{"formula": "polar orthorhombic (Pca21) Hf0.5Zr0.5O2 with Sc on 3.12% of the cation sites and H on 1.56% of the anion sites", "case": "stress-free, one quasi-random Zr16Hf15ScO63H cell, single domain, axis 1 the long one and 3 along the polarization as counted from fluorite", "xc": "DFT-PBEsol", "remark": "not checked against measurements", "piezo coefficient d33 [pm/V]": -2.1, "piezo coefficient d31 [pm/V]": -2.3, "piezo coefficient d32 [pm/V]": -2.5, "piezo coefficient d15 [pm/V]": -2.7, "piezo coefficient d24 [pm/V]": 8.2, "substrate-clamped piezoelectric response d33,f along c [pm/V]": -3.64}
{"formula": "[Y(HSO4)(H2O)8]²⁺ dissolved in water", "case": "tricapped trigonal prismatic, singlet, ligand bound by 1 sulfuryl O, protonated at sulfuryl O; ligand, in any protonation state: sulfate", "xc": "ωB97M-V/SMD//B3LYP-D4 with no outer waters", "IAO charge on Y [e]": 1.45, "intrinsic atomic orbital charge on the hydrogen sulfate ligand [e]": -0.8, "average H2O ligand charge (IAO) [e]": 0.17, "charge of the most positive hydrogen atom in the intrinsic atomic orbital basis [e]": 0.437}
{"formula": "amorphous oxide of In and Zn in the atomic ratio 2:1", "case": "random atom, non-defective", "xc": "LAK ΔSCF on r2SCAN geometries", "remark": "not checked against measurements; a learned potential made the glass", "mean shift in O 1s core-electron binding energy (ΔCEBE) across the 10 sites whose first coordination shell is 3 In, measured from the O average in the defect-free film [eV]": -0.12, "site-averaged oxygen 1s core-electron binding energy shift (ΔCEBE) for the 26 sites bonded to 3 indium and 1 zinc atoms, relative to the oxygen mean in the defect-free film [eV]": 0.01, "mean shift in O 1s core-electron binding energy (ΔCEBE) across the 9 sites whose first coordination shell is 4 In, measured from the O average in the defect-free film [eV]": 0.18, "site-averaged oxygen 1s core-electron binding energy shift (ΔCEBE) for the 4 sites bonded to 1 indium and 3 zinc atoms, relative to the oxygen mean in the defect-free film [eV]": 0.07, "average Zn 2p binding energy shift of 16 sites with respect to the Zn average in the defect-free film [eV]": -0.05, "lowest of 16 site-resolved zinc 2p binding-energy shifts, with the zinc mean in the defect-free film taken as zero [eV]": -0.55}
{"formula": "bare Ru(0001)", "case": "band of the symmetric Ru-O stretch of O bonded to C and two Ru (mixed with the skeletal bend at Ru bonded to O and 9 Ru; one mode per cell) at the reacting site after the step OMe* → H2C=O* + H* (earlier: OMe is adsorbed alone), 1.0 nm² cell", "xc": "r2SCAN+rVV10", "remark": "the product may have lower forms", "d_avg of the bonds involved in the stretching mode [Å]": 2.131, "interatomic force constant along the bond axis, from the Cartesian Hessian [eV/Å²]": 4.4, "contribution of the assigned motion to the band [%]": 46}